{"compound": "SnBrI3", "space_group": "P21", "method": "DFT (LDA)", "wavenumber of the lowest-lying optical phonon at the Brillouin zone centre (negative if imaginary) [cm⁻¹]": 18.08}